First-principles data

[DFT-r2SCAN] TiW in P21/m, No. 11, neutral N at an interstitial site, 32-atom host supercell, Ti-rich regime: defect formation enthalpy ΔHf = -2.85 eV